First-principles data

FeMnO6Sb2 (R3, #146) was studied in DFT (PBEsol), where its atomic volume equals 12.0 A^3/atom.
Within DFT (PBE), AlGaN2 (R-3m) (remark: doubtful: it includes the strain energy of another functional's geometry) is found to have a ΔE_f of -0.59 eV atom⁻¹.
Within rev-vdW-DF2, MoN8Nb7 (Pmm2, #25) (biaxially strained by +2.4% in the (010) plane) is found to have an electronic DOS in a window of about ±0.4 eV centered on the Fermi energy of 0.261 states/eV per atom.
Within DFT (PBEsol), PtSi4Zr (Amm2, #38) (under an applied pressure of 6 GPa) is found to have an atomic volume of 14.6 A^3/atom.